Computed values

a Pca2_1 ZrO2 (001) slab in vacuum (6 cation layers) (c is the polar axis, 1 O per 27 Å² exchanged for Cl on each surface (2 Cl per O), faces assigned from the as-cleaved polarization) was studied in LDA on r2SCAN+rVV10 geometries (remark: not checked against measurements; the film left that phase as it relaxed, and what it became depends on the search; rough, as the bare film leaves this phase), where its ΔE per O → 2 Cl exchange vs. the bare slab (HCl in, H2O out, negative if favorable) equals -1.762 eV.
a Pca2_1 Hf0.5Zr0.5O2 (001) slab in vacuum (12 cation layers) (polarization along the c axis, alternating Hf/Zr layers, per 26 Å² surface cell: 2 adsorbed H2O per side, 1 H⁺ moved from the positive to the negative side) was studied in one-shot HSE06 on r2SCAN+rVV10 orbitals and geometries (remark: not checked against measurements; rough, as the bare film leaves this phase), where its H2O adsorption energy per cell relative to the bare film (negative = favorable) equals -5.237 eV.
Within LDA on r2SCAN+rVV10 geometries, a Pca2_1 HfO2 (101) slab in vacuum (8 cation layers) (biaxially strained by -3%, positive and negative faces capped with OH⁻ and H⁺ respectively, 1 of each per 34 Å² cell, polar axis [001]) (remark: not checked against measurements; rough, as the bare film leaves this phase) is found to have a reaction energy ΔE per +/− charge pair deposited on the surfaces of the adsorbate-free slab, with H2O as reactant (negative if downhill) of -3.941 eV.
Within r2SCAN+rVV10, a freestanding (0001)-oriented film of wurtzite ZnO (P63mc, 3 cation layers thick) (cell: 2×2, cell area: 36 Å², adsorbates per cell: 2 × (F⁻ on positive face + H⁺ on negative face)) (remark: not checked against measurements; rough, as the bare film leaves this phase) is found to have a reaction energy ΔE per +/− charge pair deposited on the surfaces of the adsorbate-free slab, with HF as reactant (negative if downhill) of -1.666 eV.